Calculated properties

[HSEsol] RhPt2Zn (Cmmm), -4.5% biaxial strain in the (001) plane, other dimensions held: lowest optical phonon at the zone centre (negative if imaginary) = 85.72 cm⁻¹